Computed values

1. La2Co2Al (C2/c, #15): r2SCAN meta-GGA mean La Bader volume 22.9 Å3, mean Co Bader volume 20.1 Å3, mean Al Bader volume 18.1 Å3
2. Ca3Ga2P4 (Pnnm): r2SCAN meta-GGA mean Ca Bader volume 13.8 Å3, mean Ga Bader volume 15.1 Å3, mean P Bader volume 31.7 Å3